With r²SCAN-D4//ωB97X-D3(BJ), we obtain for the unimolecular decomposition of WF$_{2}$Cl$_{3}$(g) to WFCl$_{3}$(g) and F(g) (remark: not checked against measurements) a D_0 of 4.81 eV.